* pyrite-type ZnSe2 in Pa-3, neutral Zn vacancy, 24-atom cell: PBEsol mean outward shift of the defect site's first shell of neighbours -0.031 Å, largest shift of a host atom 0.057 Å
* Ti$_{2}$CN in #164, neutral C vacancy (VC) (site 2 of 2), 48-atom supercell: PBEsol mean outward shift of the defect site's first shell of neighbours 0.070 Å, largest shift of a host atom 0.071 Å
* Ag2AlGaTe4 in I-4, neutral Ag vacancy (site 2 of 2), 32-atom cell: PBE mean outward shift of the defect site's first shell of neighbours -0.197 Å, largest shift of a host atom 0.214 Å
* La$_{2}$O$_{3}$ in #164, neutral O vacancy (VO) (6-fold site), 30-atom simulation cell, -1% equibiaxial strain parallel to (0001): PBEsol mean outward shift of the defect site's first shell of neighbours 0.068 Å, largest shift of a host atom 0.068 Å
* PtCoFe$_{6}$ in #166, neutral Fe vacancy (VFe) (next to 3 Co, 10 Fe and 1 Pt), 32-atom supercell: PBEsol mean outward shift of the defect site's first shell of neighbours -0.021 Å, largest shift of a host atom 0.113 Å
* TiNbO4 in I-4m2, neutral Ti vacancy, 30-atom cell: PBE mean outward shift of the defect site's first shell of neighbours 0.182 Å, largest shift of a host atom 0.202 Å
* BaAu$_{2}$ in #191, neutral Ba vacancy (VBa), 36-atom supercell: r2SCAN mean outward shift of the defect site's first shell of neighbours 0.009 Å, largest shift of a host atom 0.079 Å
* ST12 Ge, neutral vacancy (VGe) (site 1 of 2), 24-atom supercell: PBE mean outward shift of the defect site's first shell of neighbours 0.256 Å, largest shift of a host atom 0.769 Å